Q: What does r2SCAN+rVV10 give for ordered Hg0.5Zn0.5S (R3m, no. 160) (remark: doubtful: it includes the strain energy of another functional's geometry)?
A: The enthalpy of formation is -0.6 eV per atom.